## amorphous InGaZnO₄ (a-InGaZnO₄), Zn atom (bonded to 5 O; 3.20 Å from the defect) at an O vacancy holding one H (charge -1; as H on metal; the missing O was bonded to 2 In and 1 Zn; nearest metals In at 1.8 Å, In at 1.9 Å, Zn at 2.2 Å, Ga at 2.8 Å and Ga at 3.0 Å)
HSE06 on r2SCAN geometries results
remark: such values missed their lab check; a learned potential made the glass; the structure isn't a minimum in HSE06; it may ionize in a larger cell; metals trap two of the electrons, and in HSE06 such forms are almost never as stable as charge +1
quadrupole coupling C_Q of ⁶⁷Zn: 24.9 MHz

## amorphous oxide with a metal composition of In:Ga:Zn = 3:2:1, Zn atom (bonded to 4 O; 2.44 Å from the defect) at interstitial H (charge +1; as a hydroxyl; nearest metals Ga at 2.4 Å, Zn at 2.4 Å, Zn at 2.6 Å, In at 2.6 Å and In at 2.7 Å)
LAK on r2SCAN geometries results
remark: such values missed their lab check; a learned potential made the glass; the sign means little, as η is near 1
quadrupole coupling C_Q of ⁶⁷Zn: -25.7 MHz

## amorphous InZnO_x (In/Zn = 1/2), Zn atom (bonded to 3 O and 1 H; to 4 O without the defect; 1.70 Å from the defect) at an O vacancy holding one H (charge -1; as H on metal; the missing O was bonded to 5 Zn; nearest metals Zn at 1.8 Å, Zn at 1.9 Å, Zn at 2.1 Å, Zn at 2.2 Å and Zn at 2.3 Å)
DFT-r2SCAN results
remark: such values missed their lab check; a learned potential made the glass; it may ionize in a larger cell; metals trap two of the electrons, and in HSE06 such forms are almost never as stable as charge +1
quadrupole coupling C_Q of ⁶⁷Zn: 34.9 MHz
field-gradient asymmetry η: 0.18

## amorphous In-Ga-Zn oxide (In:Ga:Zn = 5:1:6), Zn atom (bonded to 4 O; 3.93 Å from the defect) at an O vacancy holding one H (charge -1; as H on metal; the missing O was bonded to 2 In and 1 Ga; nearest metals Ga at 1.6 Å, In at 1.7 Å, In at 2.4 Å, Zn at 3.3 Å and Zn at 3.7 Å)
HSE06 on r2SCAN geometries results
remark: such values missed their lab check; a learned potential made the glass; it may ionize in a larger cell; metals trap two of the electrons, and in HSE06 such forms are almost never as stable as charge +1
quadrupole coupling C_Q of ⁶⁷Zn: 26.4 MHz

## amorphous oxide with a metal composition of In:Ga:Zn = 1:4:1, Zn atom (bonded to 3 O; to 4 O without the defect; 1.92 Å from the defect) at an O vacancy (charge 0; the missing O was bonded to 1 Ga and 2 Zn; nearest metals Zn at 1.5 Å, Ga at 1.7 Å, Zn at 1.9 Å, Ga at 3.2 Å and In at 3.6 Å)
DFT-r2SCAN results
remark: such values missed their lab check; a learned potential made the glass; includes a lasting rearrangement of the glass; the sign means little, as η is near 1
quadrupole coupling C_Q of ⁶⁷Zn: -29.3 MHz
field-gradient asymmetry η: 0.91

## amorphous Ga-Zn oxide (Ga:Zn = 1:2), Zn atom (bonded to 4 O at 1.89 to 2.20 Å), defect-free, quenched sample 5
DFT-r2SCAN results
remark: such values missed their lab check; a learned potential made the glass
quadrupole coupling C_Q of ⁶⁷Zn: 29.6 MHz
field-gradient asymmetry η: 0.12

## amorphous InZnO_x (In/Zn = 1/1), Zn atom (bonded to 4 O at 1.91 to 2.10 Å), no defects, quench #7
DFT-r2SCAN results
remark: such values missed their lab check; a learned potential made the glass
quadrupole coupling C_Q of ⁶⁷Zn: 25.0 MHz
field-gradient asymmetry η: 0.67

## amorphous In-Zn oxide (In:Zn = 1:5), Zn atom (bonded to 4 O; 2.23 Å from the defect) at interstitial H (charge +1; as a hydroxyl; nearest metals Zn at 2.2 Å, Zn at 2.3 Å, Zn at 2.5 Å, Zn at 2.8 Å and Zn at 2.9 Å)
LAK on r2SCAN geometries results
remark: such values missed their lab check; a learned potential made the glass; the sign means little, as η is near 1
quadrupole coupling C_Q of ⁶⁷Zn: -20.2 MHz

## amorphous InZnO_x (In/Zn = 2/1), Zn atom (bonded to 4 O and 1 H; to 5 O without the defect; 2.14 Å from the defect) at an O vacancy holding one H (charge +1; as H on metal; the missing O was bonded to 2 In and 2 Zn; nearest metals Zn at 2.2 Å, Zn at 2.3 Å, In at 2.3 Å, In at 2.6 Å and In at 3.0 Å)
HSE06 on r2SCAN geometries results
remark: such values missed their lab check; a learned potential made the glass
quadrupole coupling C_Q of ⁶⁷Zn: 18.8 MHz

## amorphous oxide with a metal composition of In:Ga:Zn = 2:1:2, Zn atom (bonded to 5 O; to 4 O without the defect; 3.03 Å from the defect) at an O vacancy with one H 3.5 Å away (charge -1; as H on metal; the missing O was bonded to 2 In and 1 Zn; the metals nearest to the vacant site are In at 1.6 Å, Zn at 1.7 Å, Zn at 1.8 Å, In at 3.6 Å and Zn at 4.0 Å)
DFT-r2SCAN results
remark: such values missed their lab check; a learned potential made the glass; metals trap two of the electrons, and in HSE06 such forms are almost never as stable as charge +1
quadrupole coupling C_Q of ⁶⁷Zn: 13.1 MHz
field-gradient asymmetry η: 0.16

## amorphous Ga-Zn oxide (Ga:Zn = 1:5), Zn atom (neighbours O at 1.90, 1.92, 2.00 and 2.19 Å; nearest metal Ga at 3.06 Å; 2.63 Å from the defect) at interstitial H (charge +1; as a hydroxyl; nearest metals Zn at 2.4 Å, Ga at 2.5 Å, Zn at 2.6 Å, Ga at 2.6 Å and Zn at 2.8 Å)
HSE06 on r2SCAN geometries results
remark: such values missed their lab check; a learned potential made the glass
quadrupole coupling C_Q of ⁶⁷Zn: 27.2 MHz
field-gradient asymmetry η: 0.69

## amorphous oxide with a metal composition of In:Ga:Zn = 2:1:3, Zn atom (bonded to 4 O; 1.91 Å from the defect) at an O vacancy (charge 0; the missing O was bonded to 2 In and 2 Zn; nearest metals Zn at 1.4 Å, In at 1.8 Å, Zn at 1.9 Å, In at 2.5 Å and In at 3.5 Å)
HSE06 on r2SCAN geometries results
remark: such values missed their lab check; a learned potential made the glass
quadrupole coupling C_Q of ⁶⁷Zn: -6.2 MHz

## amorphous oxide with a metal composition of In:Ga:Zn = 1:3:2, Zn atom (bonded to 5 O at 1.95 to 2.32 Å), no defects, quench #6
HSE06 on r2SCAN geometries results
remark: such values missed their lab check; a learned potential made the glass
quadrupole coupling C_Q of ⁶⁷Zn: -23.6 MHz

## amorphous GaZnO_x (Ga/Zn = 2/1), Zn atom (bonded to 4 O at 1.96 to 2.05 Å), no defects, quench #4
HSE06 on r2SCAN geometries results
remark: such values missed their lab check; a learned potential made the glass; the sign means little, as η is near 1
quadrupole coupling C_Q of ⁶⁷Zn: -17.7 MHz

## amorphous InZnO_x (In/Zn = 1/3), Zn atom (bonded to 4 O; 1.99 Å from the defect) at an O vacancy (charge +2; the missing O was bonded to 4 Zn; nearest metals Zn at 1.8 Å, Zn at 1.9 Å, Zn at 2.0 Å, Zn at 2.1 Å and Zn at 3.0 Å)
LAK on r2SCAN geometries results
remark: such values missed their lab check; a learned potential made the glass
quadrupole coupling C_Q of ⁶⁷Zn: -14.3 MHz

## amorphous oxide with a metal composition of In:Ga:Zn = 1:3:6, Zn atom (bonded to 4 O at 1.93 to 2.07 Å), no defects, quench #6
DFT-r2SCAN results
remark: such values missed their lab check; a learned potential made the glass; the sign means little, as η is near 1
quadrupole coupling C_Q of ⁶⁷Zn: 17.9 MHz
field-gradient asymmetry η: 0.97

## amorphous oxide with a metal composition of In:Ga:Zn = 4:1:1, Zn atom (bonded to 4 O at 1.91 to 2.08 Å), no defects, quench #5
DFT-r2SCAN results
remark: such values missed their lab check; a learned potential made the glass
quadrupole coupling C_Q of ⁶⁷Zn: 23.2 MHz
field-gradient asymmetry η: 0.68

## amorphous InZnO_x (In/Zn = 5/1), Zn atom (bonded to 4 O; 3.87 Å from the defect) at interstitial H (charge -1; as H on metal; nearest metals In at 1.9 Å, In at 2.0 Å, In at 2.8 Å, Zn at 3.0 Å and In at 3.2 Å)
LAK on r2SCAN geometries results
remark: such values missed their lab check; a learned potential made the glass; usually not the lowest form at this charge; includes a lasting rearrangement of the glass
quadrupole coupling C_Q of ⁶⁷Zn: -25.6 MHz

## amorphous oxide with a metal composition of In:Ga:Zn = 3:1:1, Zn atom (neighbours O at 2.11, 2.14, 2.15, 2.23 and 2.26 Å; H at 1.80 Å; nearest metal Zn at 3.10 Å; 1.8 Å from the defect) at an O vacancy holding one H (charge -1; as H on metal; the missing O was bonded to 2 In, 1 Ga and 1 Zn; nearest metals Zn at 2.0 Å, Ga at 2.1 Å, In at 2.3 Å, In at 2.5 Å and In at 3.2 Å)
DFT-r2SCAN results
remark: such values missed their lab check; a learned potential made the glass; it may ionize in a larger cell; metals trap two of the electrons, and in HSE06 such forms are almost never as stable as charge +1
quadrupole coupling C_Q of ⁶⁷Zn: -7.9 MHz
field-gradient asymmetry η: 0.66

## amorphous GaZnO_x (Ga/Zn = 1/1), Zn atom (bonded to 4 O; 3.53 Å from the defect) at an O vacancy (charge 0; the missing O was bonded to 1 Ga and 2 Zn; nearest metals Ga at 1.5 Å, Zn at 1.6 Å, Zn at 1.7 Å, Zn at 3.5 Å and Zn at 3.6 Å)
HSE06 on r2SCAN geometries results
remark: such values missed their lab check; a learned potential made the glass
quadrupole coupling C_Q of ⁶⁷Zn: 29.6 MHz

## amorphous oxide with a metal composition of In:Ga:Zn = 1:1:4, Zn atom (bonded to 4 O; 3.84 Å from the defect) at interstitial H (charge -1; as H on metal; nearest metals Zn at 1.6 Å, Zn at 1.8 Å, Zn at 2.7 Å, Zn at 3.0 Å and Ga at 3.1 Å)
HSE06 on r2SCAN geometries results
remark: such values missed their lab check; a learned potential made the glass; usually not the lowest form at this charge
quadrupole coupling C_Q of ⁶⁷Zn: -20.7 MHz

## amorphous oxide with a metal composition of In:Ga:Zn = 1:1:2, Zn atom (bonded to 3 O and 1 H; to 3 O without the defect; 1.78 Å from the defect) at an O vacancy holding one H (charge -1; as H on metal; the missing O was bonded to 2 Ga and 1 Zn; nearest metals Ga at 1.5 Å, Ga at 1.7 Å, Zn at 2.1 Å, Zn at 3.2 Å and Zn at 3.4 Å)
LAK on r2SCAN geometries results
remark: such values missed their lab check; a learned potential made the glass; metals trap two of the electrons, and in HSE06 such forms are almost never as stable as charge +1
quadrupole coupling C_Q of ⁶⁷Zn: 36.8 MHz

## amorphous oxide with a metal composition of In:Ga:Zn = 3:1:2, Zn atom (bonded to 4 O; 3.32 Å from the defect) at an O vacancy with one H 2.1 Å away (charge -1; as H on metal; the missing O was bonded to 3 In; the metals nearest to the vacant site are In at 1.8 Å, In at 2.1 Å, In at 2.5 Å, In at 3.7 Å and In at 3.7 Å)
HSE06 on r2SCAN geometries results
remark: such values missed their lab check; a learned potential made the glass; the structure isn't a minimum in HSE06; it may ionize in a larger cell; metals trap two of the electrons, and in HSE06 such forms are almost never as stable as charge +1
quadrupole coupling C_Q of ⁶⁷Zn: 25.2 MHz

## amorphous oxide with a metal composition of In:Ga:Zn = 1:2:1, Zn atom (bonded to 4 O at 1.99 to 2.14 Å), no defects, quench #5
DFT-r2SCAN results
remark: such values missed their lab check; a learned potential made the glass
quadrupole coupling C_Q of ⁶⁷Zn: -24.0 MHz
field-gradient asymmetry η: 0.60